First-principles data

formula  case  method  remark  result
the reaction cyclo[C(CH2CH3)CCHCHCH]* + O* → cyclo[C(CHCH3)CCHCHCH]* + OH* on Ru(10-15)  -  harmonic transition-state theory on RPBE//rev-vdW-DF2  -  200 °C forward rate constant per site at unit coverages, log10(k/s⁻¹) -0.2; 300 °C forward rate constant per site at unit coverages, log10(k/s⁻¹) 2.1; 400 °C forward rate constant per site at unit coverages, log10(k/s⁻¹) 3.8; log10 of the backward rate constant in site⁻¹ s⁻¹ at 300 °C and unit coverages 2.9
the reaction SiCl(CH3)2* → Si(CH3)2* + Cl* on Ir(111)  -  harmonic transition-state theory on rev-vdW-DF2  this method missed its lab check on barriers  log10 of the rate constant of the forward reaction in s⁻¹ at 200 °C 8.2; log10 of the rate constant of the forward reaction in s⁻¹ at 300 °C 9.0; log10 of the rate constant of the forward reaction in s⁻¹ at 400 °C 9.6; log10 of the backward rate constant in site⁻¹ s⁻¹ at 300 °C and unit coverages 7.2
reaction Mo(PhEt)* → Mo(cyclo[C(CHCH3)CHCHCHCHCH])* + H* on Mo(321)  PhEt: ethylbenzene  harmonic transition-state theory on rev-vdW-DF2  this method missed its lab check on barriers; the barrier may be too low, as DFT didn't follow the whole path  log10 of the rate constant of the forward reaction in s⁻¹ at 200 °C 10.0; log10 of the rate constant of the forward reaction in s⁻¹ at 300 °C 10.6; log10 of the rate constant of the forward reaction in s⁻¹ at 400 °C 11.0; log10 of the backward rate constant in site⁻¹ s⁻¹ at 300 °C and unit coverages 5.2
reaction MoF6* + Si* → MoF5* + SiF* on Si-terminated hexagonal MoSi2(10-11)  -  harmonic transition-state theory on r²SCAN+rVV10//rev-vdW-DF2  the same calculation in rev-vdW-DF2 missed its lab check on barriers; the surface itself rearranges; a lower path, on which other bonds change too, may exist; only an estimate, as no saddle converged; further bonds break past the saddle  200 °C forward rate constant per site at unit coverages, log10(k/s⁻¹) 1.1; 300 °C forward rate constant per site at unit coverages, log10(k/s⁻¹) 3.2; 400 °C forward rate constant per site at unit coverages, log10(k/s⁻¹) 4.6; log10 of the backward rate constant in site⁻¹ s⁻¹ at 300 °C and unit coverages -4.2
the reaction CH3N(CH3)CH2CH(CH2)O* → CH3N(CH3)CH2CHCH2* + O* on Al-terminated θ-CuAl2(001)  -  harmonic transition-state theory on RPBE//rev-vdW-DF2  the surface itself rearranges  log10 of the rate constant of the forward reaction in s⁻¹ at 200 °C 9.5; log10 of the rate constant of the forward reaction in s⁻¹ at 300 °C 10.2; log10 of the rate constant of the forward reaction in s⁻¹ at 400 °C 10.7
elementary step *Al(CH3CH(CH2)CH3) → *Al + *CH3CH(CH2)CH3 on the Al termination of Al3Ta(110)  -  harmonic transition-state theory on RPBE//rev-vdW-DF2  -  log10 of the rate constant of the forward reaction in s⁻¹ at 200 °C 6.5; log10 of the rate constant of the forward reaction in s⁻¹ at 300 °C 7.6; log10 of the rate constant of the forward reaction in s⁻¹ at 400 °C 8.4; log10 of the backward rate constant in site⁻¹ s⁻¹ at 300 °C and unit coverages 6.9
reaction ScHCp2* → ScCp2* + H* on Al/Sc-terminated Al3Sc(111)  -  harmonic transition-state theory on optB88-vdW//rev-vdW-DF2  the same calculation in rev-vdW-DF2 missed its lab check on barriers  log10 of the rate constant of the forward reaction in s⁻¹ at 200 °C 11.4; log10 of the rate constant of the forward reaction in s⁻¹ at 300 °C 11.7; log10 of the rate constant of the forward reaction in s⁻¹ at 400 °C 11.9; log10 of the backward rate constant in site⁻¹ s⁻¹ at 300 °C and unit coverages 11.4
surface reaction CHCHCHCHC* + O* ⟶ CCHCHCHC* + OH* on the Rh(111) slab  -  harmonic transition-state theory on rev-vdW-DF2  this method missed its lab check on barriers  200 °C forward rate constant per site at unit coverages, log10(k/s⁻¹) 0.3; 300 °C forward rate constant per site at unit coverages, log10(k/s⁻¹) 2.7; 400 °C forward rate constant per site at unit coverages, log10(k/s⁻¹) 4.4; log10 of the backward rate constant in site⁻¹ s⁻¹ at 300 °C and unit coverages 2.1
the reaction CH2CHCHCH* → CHCHCHCH* + H* on Si-terminated C54-TiSi2(111)  -  harmonic transition-state theory on RPBE//rev-vdW-DF2  the surface itself rearranges  log10 of the rate constant of the forward reaction in s⁻¹ at 200 °C 2.4; log10 of the rate constant of the forward reaction in s⁻¹ at 300 °C 4.3; log10 of the rate constant of the forward reaction in s⁻¹ at 400 °C 5.6; log10 of the backward rate constant in site⁻¹ s⁻¹ at 300 °C and unit coverages 5.5
the reaction AlFI2* → AlFI* + I* on Al/Rh-terminated RhAl(110)  -  harmonic transition-state theory on rev-vdW-DF2  this method missed its lab check on barriers; a bond is so stretched that an adsorbate may be little more than its pieces  log10 of the rate constant of the forward reaction in s⁻¹ at 200 °C 10.7; log10 of the rate constant of the forward reaction in s⁻¹ at 300 °C 11.0; log10 of the rate constant of the forward reaction in s⁻¹ at 400 °C 11.3
the reaction NH3* + O* → NH2* + OH* on Cu(111)  -  harmonic transition-state theory on optB88-vdW//rev-vdW-DF2  the same calculation in rev-vdW-DF2 missed its lab check on barriers; a lower minimum lies just before the saddle  200 °C forward rate constant per site at unit coverages, log10(k/s⁻¹) 8.4; 300 °C forward rate constant per site at unit coverages, log10(k/s⁻¹) 9.2; 400 °C forward rate constant per site at unit coverages, log10(k/s⁻¹) 9.8
the reaction cyclo[CH(SiH)CHCHCHCH]* → cyclo[CH(Si)CHCHCHCH]* + H* on Si-terminated ZrSi2(021) (axes c < a < b)  -  harmonic transition-state theory on RPBE//rev-vdW-DF2  the barrier may be too low, as DFT didn't follow the whole path  log10 of the rate constant of the forward reaction in s⁻¹ at 200 °C 13.0; log10 of the rate constant of the forward reaction in s⁻¹ at 300 °C 13.1; log10 of the rate constant of the forward reaction in s⁻¹ at 400 °C 13.1; log10 of the backward rate constant in site⁻¹ s⁻¹ at 300 °C and unit coverages 4.6
reaction Co(iPr-amd)* → Co* + iPr-amd* on Si-terminated CoSi2(111)  iPr-amd: N,N'-diisopropylacetamidinate  harmonic transition-state theory on RPBE//rev-vdW-DF2  the saddle has no imaginary mode on a rigid slab  log10 of the rate constant of the forward reaction in s⁻¹ at 200 °C -2.9; log10 of the rate constant of the forward reaction in s⁻¹ at 300 °C -0.3; log10 of the rate constant of the forward reaction in s⁻¹ at 400 °C 1.6; log10 of the backward rate constant in site⁻¹ s⁻¹ at 300 °C and unit coverages 7.5
C2H6 dissociation (C2H6* → 2 CH3*) on the Si termination of IrSi(011) (b < a < c setting)  -  harmonic transition-state theory on r²SCAN+rVV10//rev-vdW-DF2  the same calculation in rev-vdW-DF2 missed its lab check on barriers  log10 of the rate constant of the forward reaction in s⁻¹ at 200 °C -8.6; log10 of the rate constant of the forward reaction in s⁻¹ at 300 °C -4.8; log10 of the rate constant of the forward reaction in s⁻¹ at 400 °C -2.2; log10 of the backward rate constant in site⁻¹ s⁻¹ at 300 °C and unit coverages -15.0; base-10 logarithm of the reactive sticking coefficient at 300 °C -16.3
reaction Al(CH3)(Cp)* → Al(CH3)* + (Cp)* on Al/Co-terminated CoAl(110)  -  harmonic transition-state theory on r²SCAN+rVV10//rev-vdW-DF2  the same calculation in rev-vdW-DF2 missed its lab check on barriers; the energy of spin polarization is rev-vdW-DF2's; the slab's lower magnetic state isn't used  log10 of the rate constant of the forward reaction in s⁻¹ at 200 °C 6.7; log10 of the rate constant of the forward reaction in s⁻¹ at 300 °C 7.9; log10 of the rate constant of the forward reaction in s⁻¹ at 400 °C 8.7; log10 of the backward rate constant in site⁻¹ s⁻¹ at 300 °C and unit coverages 8.5
the reaction CNH* → CN* + H* on Hf/N-terminated HfN(100)  -  harmonic transition-state theory on optB88-vdW//rev-vdW-DF2  the same calculation in rev-vdW-DF2 missed its lab check on barriers; the program warned about an electronic state  log10 of the rate constant of the forward reaction in s⁻¹ at 200 °C 6.0; log10 of the rate constant of the forward reaction in s⁻¹ at 300 °C 7.4; log10 of the rate constant of the forward reaction in s⁻¹ at 400 °C 8.3; log10 of the backward rate constant in site⁻¹ s⁻¹ at 300 °C and unit coverages -3.1
the reaction AlH(CH3)Br* → AlH(CH3)* + Br* on Al-terminated Al3Ti(110)  -  harmonic transition-state theory on RPBE//rev-vdW-DF2  -  log10 of the rate constant of the forward reaction in s⁻¹ at 200 °C 11.4; log10 of the rate constant of the forward reaction in s⁻¹ at 300 °C 11.6; log10 of the rate constant of the forward reaction in s⁻¹ at 400 °C 11.8; log10 of the backward rate constant in site⁻¹ s⁻¹ at 300 °C and unit coverages 12.0; base-10 logarithm of the reactive sticking coefficient at 300 °C 0.0
reaction Al(CH3CH(CH2)CH3)2(Me-amd)* → Al(CH3CH(CH2)CH3)2* + Me-amd* on Al-terminated RuAl(100)  Me-amd: N,N'-dimethylacetamidinate  harmonic transition-state theory on RPBE//rev-vdW-DF2  no saddle was found on the path; the reactant is unbound in this method, so this means little  log10 of the rate constant of the forward reaction in s⁻¹ at 200 °C 13.0; log10 of the rate constant of the forward reaction in s⁻¹ at 300 °C 13.1; log10 of the rate constant of the forward reaction in s⁻¹ at 400 °C 13.1
cyclo[C(CH2CH3)CH2CH2CH2CH]* → cyclo[C(CH2CH3)CH2CH2CHCH]* + H* on Co(0001)  -  harmonic transition-state theory on r²SCAN+rVV10//rev-vdW-DF2  the same calculation in rev-vdW-DF2 missed its lab check on barriers  log10 of the rate constant of the forward reaction in s⁻¹ at 200 °C 8.8; log10 of the rate constant of the forward reaction in s⁻¹ at 300 °C 9.5; log10 of the rate constant of the forward reaction in s⁻¹ at 400 °C 10.1; log10 of the backward rate constant in site⁻¹ s⁻¹ at 300 °C and unit coverages 7.6; base-10 logarithm of the reactive sticking coefficient at 300 °C 0.0
reaction Mo((CH3)3CN)2(N(CH3)2)(NH3)* → Mo((CH3)3CN)2(N(CH3)2)* + NH3* on Mo/N-terminated β-Mo2N(001)  -  harmonic transition-state theory on rev-vdW-DF2  this method missed its lab check on barriers; the program warned about an electronic state; the barrier may be too low, as DFT didn't follow the whole path  log10 of the rate constant of the forward reaction in s⁻¹ at 200 °C 11.0; log10 of the rate constant of the forward reaction in s⁻¹ at 300 °C 11.2; log10 of the rate constant of the forward reaction in s⁻¹ at 400 °C 11.4; log10 of the backward rate constant in site⁻¹ s⁻¹ at 300 °C and unit coverages 4.9
CH3OH* dissociation into CH3* and OH* on the Al/Ni-terminated NiAl(110) surface  -  harmonic transition-state theory on r²SCAN+rVV10//rev-vdW-DF2  the same calculation in rev-vdW-DF2 missed its lab check on barriers; a structure isn't fully relaxed  log10 of the rate constant of the forward reaction in s⁻¹ at 200 °C 2.2; log10 of the rate constant of the forward reaction in s⁻¹ at 300 °C 4.3; log10 of the rate constant of the forward reaction in s⁻¹ at 400 °C 5.8; log10 of the backward rate constant in site⁻¹ s⁻¹ at 300 °C and unit coverages -1.6; base-10 logarithm of the reactive sticking coefficient at 300 °C -4.9
bond scission of adsorbed SiF2CH3 that gives CH3* and SiF2* on Si-terminated WSi2(112) with the tetragonal crystal structure  -  harmonic transition-state theory on r²SCAN+rVV10//rev-vdW-DF2  the same calculation in rev-vdW-DF2 missed its lab check on barriers; only an estimate, as no saddle converged  log10 of the rate constant of the forward reaction in s⁻¹ at 200 °C 2.7; log10 of the rate constant of the forward reaction in s⁻¹ at 300 °C 4.3; log10 of the rate constant of the forward reaction in s⁻¹ at 400 °C 5.4; log10 of the backward rate constant in site⁻¹ s⁻¹ at 300 °C and unit coverages 2.3
elementary step SiBr3Cl* + * → SiBr2Cl* + Br* on Mo3Si(110) with Si termination  -  harmonic transition-state theory on r²SCAN+rVV10//rev-vdW-DF2  the same calculation in rev-vdW-DF2 missed its lab check on barriers; DFT didn't follow the whole path  log10 of the rate constant of the forward reaction in s⁻¹ at 200 °C 10.5; log10 of the rate constant of the forward reaction in s⁻¹ at 300 °C 10.9; log10 of the rate constant of the forward reaction in s⁻¹ at 400 °C 11.1; log10 of the backward rate constant in site⁻¹ s⁻¹ at 300 °C and unit coverages -2.1; base-10 logarithm of the reactive sticking coefficient at 300 °C -0.8
the reaction cyclo[CH(SiI2)CHCHCHCH]* → (Cp)* + SiI2* on Si-terminated NbSi2(10-12)  -  harmonic transition-state theory on RPBE//rev-vdW-DF2  a bond is so stretched that an adsorbate may be little more than its pieces; further bonds break past the saddle  log10 of the rate constant of the forward reaction in s⁻¹ at 200 °C 4.9; log10 of the rate constant of the forward reaction in s⁻¹ at 300 °C 6.5; log10 of the rate constant of the forward reaction in s⁻¹ at 400 °C 7.6
elementary step TaCl5* + * → TaCl4* + Cl* on TaSi2(10-12) with Si termination  -  harmonic transition-state theory on r²SCAN+rVV10//rev-vdW-DF2  the same calculation in rev-vdW-DF2 missed its lab check on barriers  log10 of the rate constant of the forward reaction in s⁻¹ at 200 °C 10.3; log10 of the rate constant of the forward reaction in s⁻¹ at 300 °C 10.8; log10 of the rate constant of the forward reaction in s⁻¹ at 400 °C 11.1; log10 of the backward rate constant in site⁻¹ s⁻¹ at 300 °C and unit coverages 5.6; base-10 logarithm of the reactive sticking coefficient at 300 °C 0.0
conversion of the adsorbed acetylacetonate complex Al(acac)Cl to Al(acac)* and Cl* on IrAl(110) terminated by a mixed aluminum–iridium layer  acac: acetylacetonate  harmonic transition-state theory on optB88-vdW//rev-vdW-DF2  the same calculation in rev-vdW-DF2 missed its lab check on barriers  log10 of the rate constant of the forward reaction in s⁻¹ at 200 °C 6.0; log10 of the rate constant of the forward reaction in s⁻¹ at 300 °C 7.6; log10 of the rate constant of the forward reaction in s⁻¹ at 400 °C 8.8; log10 of the backward rate constant in site⁻¹ s⁻¹ at 300 °C and unit coverages 9.4
reaction between surface-bound SiN(CH3)2 and H that leaves HN(CH3)2 and Si adsorbed on a PtSi(011) surface terminated by silicon (Miller indices for b < a < c)  -  harmonic transition-state theory on rev-vdW-DF2  this method missed its lab check on barriers; the saddle is only one stage's, and another may be higher; DFT didn't follow the whole path  200 °C forward rate constant per site at unit coverages, log10(k/s⁻¹) -3.4; 300 °C forward rate constant per site at unit coverages, log10(k/s⁻¹) -0.2; 400 °C forward rate constant per site at unit coverages, log10(k/s⁻¹) 2.0; log10 of the backward rate constant in site⁻¹ s⁻¹ at 300 °C and unit coverages 3.1